DFT results

GeSe2 glass, one H2 molecule, bottleneck geometry for a single cell: centre to nearest atom of the empty glass 2.29 Å, shortest guest–glass separation H···Se 2.49 Å | r2SCAN on r2SCAN+rVV10 geometries (remark: not checked against measurements; a learned potential made the glass) | barrier to permeation (highest point of the easiest path through the glass, relative to the free gas) 0.50 eV | barrier to diffusion (highest point of the easiest path through the glass, relative to the lowest site) 0.54 eV
free-standing (011) slab of monoclinic (P21/c) Hf0.5Zr0.5O2 with 8 cation layers, interleaved Hf and Zr planes, top and bottom surfaces each with 1 NH3 adsorbed per 38 Å² cell | one-shot HSE06 on r2SCAN+rVV10 orbitals and geometries (remark: not checked against measurements) | surface energy (mean of both faces, relative to the crystal and free NH3 at 0 K) 0.86 J/m2 | energy relative to the bulk monoclinic (P21/c) phase and free NH3 at 0 K 251.3 meV per cation | energy change from the bare film (per NH3 taken up, negative if favorable) -1.619 eV
fluorinated α-Al2O3(0001), with 10.2 F per nm², reaction Al(SCH3)2* + F* → Al vacancy + AlF(SCH3)2(g) at a top Al atom (originally bonded to 3 F and 3 O), in a rebuilt form of the surface, 1.37 nm² cell | HSE06-D3(BJ)//r2SCAN+rVV10 (remark: not checked against measurements; the surface has many rebuilt forms, and lower ones may exist) | desorption energy of the etch product 5.81 eV
reaction Ni(CH2CHCH2)(Cp)* → Ni(CH2CHCH)(Cp)* + H* on Ni-terminated δ-Ni2Si(100) (axes b < a < c) precovered with 5.7 CH3 per nm², surface cell area 1.05 nm² | rev-vdW-DF2 (remark: this method missed its lab check on clean surfaces' barriers; the layer rearranges into a higher form than its reference, and a lower one may exist) | activation barrier from the adsorbed reactant 1.03 eV | energy of the transition state relative to the gas-phase reactant 0.38 eV